{"compound": "bare MgO(100)", "system": "surface Mg atom (bonded to 5 O, and to Br of the adsorbate; 0.1 Å above the adsorbate-free surface's top heavy atom) beside reacted HBr (split into Br (on Mg) and H (on O)), coverage 0.71 per nm²", "method": "HSE06 ΔSCF on r2SCAN+rVV10 geometries", "remark": "its lab check passed, but had no case like this; its calibration, in a metal, may not carry over; other products may be lower", "Mg 2p3/2 core ionization energy (relative to the vacuum level of the surface with no adsorbate, calibrated using one experimental peak) [eV]": 53.89}